crystal, symmetry, functional, result
orthorhombic YbTlCl3, Pnma, r²SCAN+rVV10, magnetic moment 0.00 μB per atom
Li7CuFe2O10, C2, r²SCAN+U, ΔE_f -1.70 eV/atom